Computed values

PBEsol ΔSCF on r2SCAN+rVV10 geometries predicts that a C atom (in C6H16NSi; bonded to 3 H and C; one of 4 alike) of reacted SiH3(NiPr2) (split into C6H16NSi (on O) and H (on Si)) on dehydrated amorphous SiO$_{2}$ with strained, exposed Si sites and 1.4 free OH/nm² (coverage 0.69 per nm²) (remark: not checked against measurements; one small patch, and a learned potential made the glass; the surface is metastable, as it has a lower form; other products may be lower) has a BE(C 1s) − BE(C 1s, C bonded to 3 H and C in SiH$_{3}$(NiPr$_{2}$) gas) of -0.20 eV. HSE06 ΔSCF on r2SCAN+rVV10 geometries gives a C atom (in C2H3O2; bonded to 3 H and C) of reacted acetic acid (split into C2H3O2 (on Hf) and H (on O)) on hydroxylated m-HfO$_{2}$($\bar{1}$11) slab with 2.3 singly coordinated and 2.3 bridge-bonded OH groups per nm² of surface (coverage 0.76 per nm²) (remark: not checked against measurements; other products may be lower) a BE(C 1s) − BE(C 1s, C bonded to 3 H and C in AcOH gas) of -0.83 eV.